DFT results

Q: What does r2SCAN+rVV10 give for ZrPtS2Se2 [C2/m] (remark: doubtful: the gap is so narrow that the bands may be inverted)?
A: The mean electron mass is 0.42 electron masses.

Task: estimate the r2SCAN result for Si2SeS3 [C2] (remark: doubtful).
Answer: mean electron mass 0.50 electron masses

Task: estimate the mTASK result for Ag2ScBSe4 [I-4].
Answer: mean electron mass 1.22 electron masses

Q: What does r2SCAN give for CdZn7S4Se4 [P3m1]?
A: The mean electron mass is 0.16 electron masses.

Q: What does AM05 give for KCuTe [Cmcm]?
A: The mean electron mass is 0.45 electron masses.

Task: estimate the WC result for CaSF [C2/m].
Answer: mean electron mass 0.91 electron masses

Task: estimate the r2SCAN result for ZnSnBr6 [R-3].
Answer: mean electron mass 0.37 electron masses

Q: What does PBEsol give for K3BO3 [P63/m]?
A: The mean electron mass is 0.82 electron masses.

Q: What does OFR2 give for ScYO4 [Cm]?
A: The mean electron mass is 5.05 electron masses.

Q: What does r2SCAN give for K3AgC4N4 [R3c]?
A: The mean electron mass is 3.35 electron masses.

Q: What does PBEsol give for Y3Al2InN6 [C2/m]?
A: The mean electron mass is 0.43 electron masses.

Task: estimate the r2SCAN result for Fe2AsPTe2 [P-1] (remark: doubtful).
Answer: mean electron mass 1.12 electron masses

Task: estimate the PBEsol result for HfSiGe2O8 [Pmmm].
Answer: mean electron mass 0.34 electron masses

Task: estimate the PBEsol+U result for HfZrN2O [I4mm] (remark: doubtful).
Answer: mean electron mass 0.32 electron masses

Q: What does r2SCAN+D3(BJ) give for ScIn3Se6 [R3m]?
A: The mean electron mass is 0.32 electron masses.

Task: estimate the PBEsol+D3(BJ) result for Cs5AgCl4 [I4/mmm].
Answer: mean electron mass 0.33 electron masses

Task: estimate the HSE06 result for MgZnSe2 [Pmc21].
Answer: mean electron mass 0.17 electron masses

Q: What does HSE06 give for PbHgSeTe [P3m1] (remark: doubtful: the gap is so narrow that the bands may be inverted)?
A: The mean electron mass is 0.20 electron masses.

Q: What does r2SCAN give for SrLa2Te2F4 [I4/mmm]?
A: The mean electron mass is 0.49 electron masses.

Q: What does PBEsol give for InAlGa2Se6 [Cm]?
A: The mean electron mass is 0.16 electron masses.

Task: estimate the PBEsol result for MgAl2SnO6 [R3].
Answer: mean electron mass 0.36 electron masses

Task: estimate the PBEsol+D3 result for In2SeS [R3m].
Answer: mean electron mass 0.08 electron masses

Task: estimate the HSE06 result for TiSiO4 [I-4m2] (remark: doubtful).
Answer: mean electron mass 3.55 electron masses

Q: What does HSE06 give for InAl4N5 [I-4m2]?
A: The mean electron mass is 0.31 electron masses.

Q: What does OFR2 give for Zn2AlBiO6 [R3]?
A: The mean electron mass is 0.23 electron masses.

Task: estimate the LDA result for SrSnSe2 [R-3m].
Answer: mean electron mass 0.20 electron masses

Task: estimate the PBEsol result for Ba2HfPdO6 [Fm-3m] (remark: doubtful).
Answer: mean electron mass 0.42 electron masses

Task: estimate the BLYP result for NaLi2TaO4 [C2/m] (remark: doubtful).
Answer: mean electron mass 1.13 electron masses

Task: estimate the r2SCAN+rVV10 result for Pb4At5I3 [Cm].
Answer: mean electron mass 0.26 electron masses

Task: estimate the optB88-vdW result for Mg2CdHgZnTe5 [Cm].
Answer: mean electron mass 0.10 electron masses

Task: estimate the r2SCAN result for NaAlSe2 [R3m].
Answer: mean electron mass 0.41 electron masses

Task: estimate the GLLB-SC result for SrMg3S4 [Cmmm].
Answer: mean electron mass 0.39 electron masses